The band of the bend of OH bonded to two Al and Ru (the 2nd highest in wavenumber of 3 such; one mode per cell) at the reacting site after the step O-H* + RuCp2 → O-Ru(C5H5)* + CpH on hydroxylated α-Al2O3(0001) with a bridging OH density of 15.3 nm⁻² (computational cell 1.4 nm² in area) was studied in r2SCAN+rVV10 (remark: such values missed their lab check in r2SCAN+rVV10; the product may have lower forms), where its harmonic wavenumber equals 1036 cm-1 and its harmonic wavenumber with D in place of H equals 770 cm-1.
The band of the antisymmetric Ru-C stretch of CH bonded to two C and Ru (mixed with the skeletal bend at CH bonded to two C and Ru; one mode per cell) at the reacting site before the step O-Ru(C5H5)* + H2O → O-Ru(OH)* + CpH (earlier: RuCp2 binds at O-H and loses Cp as CpH) on α-cristobalite SiO2(101) with 4.9 single silanols per nm² (1.6 nm² cell) was studied in PBEsol (remark: such values missed their lab check in r2SCAN+rVV10), where its harmonic wavenumber equals 482 cm-1.
Within LAK on r2SCAN geometries, an O atom (bonded to 1 Ga and 3 Zn at 1.84 to 2.05 Å) in gallium zinc oxide (amorphous, 1 Ga per 5 Zn) (quenched structure 3, no defects) (remark: such values missed their lab check; a learned potential made the glass) is found to have a quadrupole coupling C_Q of ¹⁷O of -3.00 MHz.
Within PBEsol, the A step (close-packed, with a square microfacet) on the (111) surface of NiSi2 (fluorite structure, unreconstructed, one layer high) (remark: the same calculation in r2SCAN+rVV10 missed its lab check; not converged with the slab's thickness or the k-mesh) is found to have a ratio of step energies (this one's per length to that of the B step (close-packed, with a triangular microfacet)) of 1.97.
The band of the Hf-Cl stretch of Cl bonded to Hf (one mode per cell) at the reacting site after the step O-H* + O-HfCl3* → (O)2HfCl2* + HCl (earlier: HfCl4 binds at O-H and loses Cl as HCl) on hydroxylated hexagonal La2O3(0001) surface with 10.0 OH/nm² (computational cell 1.2 nm² in area) was studied in r2SCAN+rVV10 (remark: such values missed their lab check in r2SCAN+rVV10; one of several forms of this termination; the product may have lower forms; less sure, as it couples to atoms that were held), where its harmonic wavenumber equals 327 cm-1 and its harmonic wavenumber with D in place of H equals 318 cm-1.
As on Ge's site next to a vacancy of Ge in diamond-cubic Ge (Fd-3m) (at the measured lattice, charge -1, atom: Ge with 3 Ge at 2.50 to 2.51 Å, 2.0 Å from the defect) was studied in r2SCAN ΔSCF (remark: such values missed their lab check; the ground state's spin is unsure; one k-point can split like atoms by about 0.3 eV), where its core-level Ge 2p binding-energy shift (relative to the perfect crystal) equals -0.94 eV, its initial-state part of the Ge 2p shift (relative to the perfect crystal) equals -0.92 eV and its final-state (screening) part of the Ge 2p shift (relative to the perfect crystal) equals -0.02 eV.
The C_O defect in HfO2 (Pca21, No. 29) (oxygen site having 4 hafnium neighbours, mean distance 2.18 Å, excess of spin-up over spin-down worth 1 μB at charge +3 and 0 μB at charge +2) was studied in HISS (remark: it has rearranged away from the named sites; this method missed its lab check), where its transition level above valence band (+3/+2) equals 3.56 eV and its transition level below conduction band (+3/+2) equals 3.41 eV.
One H atom captured by the N monovacancy in Ta4N5 (I4/m, No. 87) (lowest in energy of the symmetry-distinct N sites, H–Ta coordination number 5) was studied in r2SCAN (remark: not checked against measurements), where its binding energy of interstitial H to the vacancy (positive if they attract, without zero-point energy) equals 1.41 eV and its binding energy of interstitial H to the vacancy (positive if they attract, with zero-point energy) equals 1.55 eV.